Crystal & Space group & Theory & Volume-normalised absorption cross-section of a small spherical particle in water over 400–700 nm [μm²/μm³] & Volume-normalised absorption cross-section of a small spherical particle in water over 700–1350 nm [μm²/μm³] \\
\hline
monoclinic La₄GeTeS₂ & P2/m & r²SCAN+rVV10 & 18 & 14 \\
tetragonal Ga₂Hf₂Y & P4/mbm & r2SCAN & 19 & 7.0 \\
monoclinic Pt₂IrLa₈C & P2/m & r2SCAN & 23 & 6.8 \\
MgPd5Cu4 & P4/mmm & r2SCAN & 20 & 4.7 \\